DFT results

RPBE run on Mn substituting for Mo at the (211) twin boundary in C11b MoSi2, one solute atom per 0.85 nm² (remark: not checked against measurements) finished: ΔE_seg for the lowest-energy segregation site, bulk MoSi₂ substitutional reference (negative = attractive) = -0.44 eV
r2SCAN run on boron substituted on an Si site at the coincidence interface of tetragonal MoSi₂(110) with TiN(001), solute occupying an Si site 0.2 Å from the interface plane, one per 1.06 nm², surface cells matched 6:12, rotated by 1.7°, TiN strained 2.7% and -3.8% (remark: not checked against measurements; an idealized interface, with no sites tried inside the TiN; the solute relaxes over 1 Å off that site) finished: ΔE_seg from a substitutional site in bulk MoSi₂ (negative = attractive) = -0.39 eV